First-principles data

Nb2 Ta6 Ti1 (P-3m1), Hf(Nb), 1 in 8
functional: HISS
density of states within about 0.4 eV of the Fermi energy: 0.992 states/eV per atom

Au1 Ir1 Rh1 Zn3 Zr3 (P3)
functional: DFT (PBEsol)
density of states within about 0.4 eV of the Fermi energy: 0.594 states/eV per atom

Nb1 Pd1 Si1 (Pnma), Pb(Nb), 25% Pb
functional: r2SCAN meta-GGA
density of states within about 0.4 eV of the Fermi energy: 0.509 states/eV per atom

Ru4 Sb12 Sr1 (Im-3), Bi(Sb), 1 in 24
functional: DFT (PBEsol)
density of states within about 0.4 eV of the Fermi energy: 0.633 states/eV per atom

Fe3Pt2Ni5 (P4/mmm), Al substituting for Ni (site 2 of 3), 5% Al
functional: r2SCAN meta-GGA
density of states within about 0.4 eV of the Fermi energy: 0.845 states/eV per atom
electron spin polarization in an energy window around EF: -55.44 %
total spin moment ms of the cell: 49.16 μB
max. atomic spin moment ms: 3.004 μB

θ-TaN (P-6m2), Na substituting for Ta, 1 in 18
functional: r2SCAN-L
density of states within about 0.4 eV of the Fermi energy: 0.219 states/eV per atom

Cu4 La2 Mg1 Si3 (P-4m2), Hg(Mg), 1 in 4
functional: DFT-LDA
density of states within about 0.4 eV of the Fermi energy: 0.428 states/eV per atom

Mo1 P3 Ta1 W1 (Pmm2), neutral Ta(i), 48-atom cell
functional: SOGGA
density of states within about 0.4 eV of the Fermi energy: 0.438 states/eV per atom

Ga2 Mg1 Pd5 (I4/mmm)
functional: HSE06 hybrid DFT
density of states within about 0.4 eV of the Fermi energy: 0.180 states/eV per atom

In3Te4 (R-3m), Sc substituting for In (site 1 of 2), 16.7% Sc
functional: r2SCAN+rVV10
density of states within about 0.4 eV of the Fermi energy: 0.314 states/eV per atom

Ag3 Al7 Ge1 Y3 (P-1), middle pair
functional: r2SCAN meta-GGA
density of states within about 0.4 eV of the Fermi energy: 0.377 states/eV per atom
pairwise interaction energy ΔE_int (positive = repulsive): -0.057 eV

Pt1 Y2 (Pnma), Ni(Pt), 1 in 8
functional: DFT (PBEsol)
density of states within about 0.4 eV of the Fermi energy: 0.935 states/eV per atom